DFT results

At the DFT-r2SCAN level, Y2RhSb (space group Amm2) shows a ρ × λ (worst axis) of 159 ×10⁻¹⁶ Ω m².
At the DFT-r2SCAN level, PdPt$_{4}$Au (space group P4/mmm) shows a ρ × λ (worst axis) of 8.79 ×10⁻¹⁶ Ω m² and a spin polarisation of the current of 6 %.
At the DFT-r2SCAN level, Sr3Mg2In3 (space group Immm) shows a ρ × λ (worst axis) of 41.8 ×10⁻¹⁶ Ω m².
At the DFT-r2SCAN level, ErCoSi$_{2}$ (space group Cmcm) shows a ρ × λ (worst axis) of 33.8 ×10⁻¹⁶ Ω m².
According to DFT-r2SCAN, Pd$_{4}$Au$_{3}$ (space group Immm) has a ρ × λ (worst axis) of 14.0 ×10⁻¹⁶ Ω m².
At the DFT-r2SCAN level, RhCu$_{3}$Ga$_{3}$ (space group P6$_{3}$/m) shows a ρ × λ (worst axis) of 16.3 ×10⁻¹⁶ Ω m².
According to DFT-r2SCAN, Y3ScAg2 (space group P4/mmm) has a ρ × λ (worst axis) of 86.8 ×10⁻¹⁶ Ω m².
At the DFT-r2SCAN level, YZrGe (space group P4/nmm) shows a ρ × λ (worst axis) of 44.4 ×10⁻¹⁶ Ω m².